Computed values

At the DFT-PBEsol level, AgMgZn (space group Cmcm) (remark: doubtful: the cell and its end members may not have kept one structure) shows an energy of mixing ΔE_mix (reference states: AgZn2 and AgMg2, both in space group P63/mmc) of -64.03 meV/atom.